DFT results

Na2AgAl3(P2S6)3 (space group C2), (001) surface
functional: r2SCAN+rVV10
E_vac − E_VBM: 6.2 eV

CdK2SiS4 (space group C2)
functional: r2SCAN+rVV10
cell volume per atom: 26 Å³/atom

Sn7CrO16 (space group Immm)
functional: r2SCANh
cell volume per atom: 12 Å³/atom

Al2Ag2SeS3 (001) (space group C2)
functional: r2SCAN+rVV10
remark: from the mean of two faces 0.4 eV apart
electron affinity χ from a semilocal functional: 3.89 eV
E_vac − E_VBM (semilocal DFT): 6.19 eV

Mo2Tm2C3 (001) (space group C2/m)
functional: RPA, on RPBE's structures
ΔE_ads of CO at the RPA level: -2.50 eV

Sn2BeMgAs4 (space group I-4), Ti on the Sn site (Ti_Sn)
functional: r2SCAN+rVV10, against HSE06's band edges
acceptor ionisation energy (EA − EV): 1.06 eV
deepest defect energy level (above the VBM or below the CBM, whichever is closer): 0.20 eV

Na2ZnSiSe4 (space group I-4)
functional: r2SCAN+rVV10
formation energy per atom: -0.9 eV/atom

Zn5Ti2Ge (041) (space group Pbam)
functional: DFT (r2SCAN)
specific surface energy: 1.6 J/m^2

GaLi2BS4 (space group I-4)
functional: DFT (r2SCAN)
cell volume per atom: 17 Å³/atom

K2Pb2Te3 (space group C2/c), (021) surface
functional: r2SCAN+rVV10
E_vac − E_VBM: 3.8 eV

BeCdS2 (space group I-42d)
functional: a search for surface states (r2SCAN)
remark: may differ on a face or cut of like energy
calculated portion of the bandgap spanned by surface states: 0.00 eV
calculated energy by which filled surface states extend into the bandgap: 0.00 eV
calculated intrusion of empty surface bands into the bulk gap: 0.00 eV

ordered Sn0.9375Ge0.0625S2 (space group R-3m)
functional: r2SCANh
cell volume per atom: 23 Å³/atom

Zn2Sn2As3N (space group C2)
functional: DFT (r2SCAN)
density: 5.81 g/cc
E_hull (compound itself excluded from the hull): 92 meV per atom
atomisation energy per atom: 2.98 eV/atom
total DOS at the Fermi energy: 0.00 per eV per atom

defect chalcopyrite Al2CdTe4
functional: a fit to the RPA's screening (on r2SCAN's bands)
inverse screening length: 1.14 Å⁻¹

Hf4Al3 (space group P6/mmm), (21-31) surface
functional: DFT (r2SCAN)
specific surface energy: 2.1 J/m^2

HfSe2S (space group P21/m)
functional: hybrid DFT (HSE06)
hole Fermi surface complexity factor (HSE06): 2.2
smallest principal hole effective mass (HSE06): 0.81 m_0
minimum vertical separation between the two highest valence bands near the VBM (HSE06): 0.04 eV
assured Nv*K* for holes (HSE06): 2.2
assured HSE06 hole DOS effective mass: 2.90 m_0

BiSnLa (010) (space group Cmcm)
functional: r2SCAN+rVV10
specific surface energy: 1.0 J/m^2

Hf2Cu2Ga3 (space group I4/mmm)
functional: DFT (r2SCAN)
formation energy per atom: -0.3 eV/atom

BiGdSe3 (space group R3m)
functional: r2SCAN+rVV10
maximum local moment m_max: 6.98 μB
μ_0M_s: 0.00 T
energy gain of the FM state over the most stable alternative spin configuration: -1 meV per magnetic atom

lead fluorapatite (Pb5P3O12F)
functional: DFT (r2SCAN)
density: 7.08 g/cc
E_hull (compound itself excluded from the hull): -13 meV per atom
atomisation energy per atom: 4.94 eV/atom

FeSb3C8N8H20F24 (space group P1)
functional: r2SCAN+rVV10
density: 2.76 g/cc
E_hull (compound itself excluded from the hull): 200 meV per atom
atomisation energy per atom: 4.06 eV/atom

Zn7Hg8YO16 (space group C2/m)
functional: r2SCANh
magnetization M: 0.0 Bohr magnetons per atom

Si23CSe48 (space group C2)
functional: rev-vdW-DF2
cell volume per atom: 28 Å³/atom

Nb2AlC MAX phase (space group P63/mmc), (0001) surface
functional: DFT (r2SCAN)
remark: on the Nb side of (0001), next to Nb
EFS(H2O dissociation, adjacent fragments, r²SCAN): -2.90 eV